LAK predicts that orthorhombic Ba2Pt2SnSbGe4 (space group Amm2) (remark: doubtful: it includes the strain energy of another functional's geometry) has a formation energy of -0.59 eV per atom.

DFT-LDA predicts that Cs2PbF6 (space group P-3m1) has a volume of 17.9 Å³ per atom.